First-principles data

## clean (100) surface of germanium with p(2×2) ordering of buckled dimers, S atom (bonded to H and C, and to Ge of the surface) of intact adsorbed BuSH, θ = 0.78 nm⁻²
r2SCAN ΔSCF on r2SCAN+rVV10 geometries results
remark: not checked against measurements
initial-state part of the S 2p3/2 shift (relative to S bonded to H and C in gaseous BuSH): 2.55 eV